HSE06 predicts that orthorhombic CaB2O4 (calcium metaborate) [No. 66] has a calculated E_g^dir of 7.356 eV.